According to r²SCAN+DMFT at 600 K with a fixed double counting, paramagnetic, hexagonal ZrCoSn (space group P-62m, #189) (double counting: fixed, kelvin: 600) has a paramagnet's gap by DMFT of 0.0 eV.
According to r2SCAN, orthorhombic Ta4BeB3 (space group Pmm2, #25) has a density of 13.71 g/cm³, an energy above competing phases of -11 meV/atom, a cohesive energy of 7.55 eV/atom and a states at Fermi level of 0.21 per eV per atom.